First-principles data

Formula	Case	Method	Remark	NQCC C_Q for Ga-71 [MHz]
amorphous InGaZnO4 of low density (5.53 g/cm³)	Ga atom (bonded to 4 O at 1.77 to 1.88 Å), defect-free, quenched sample 7	r2SCAN with semicore states	such values missed their lab check; a learned potential made the glass	-26.6